DFT results

zinc metagermanate ilmenite | HSE06@PBE | calculated band gap Eg: 4.28 eV
HfTiZr2Si4O16 (C2), neutral Si vacancy (site 1 of 3), 24-atom cell, from the pure elements | r2SCAN+D3(BJ)-ATM | E_f: 13.85 eV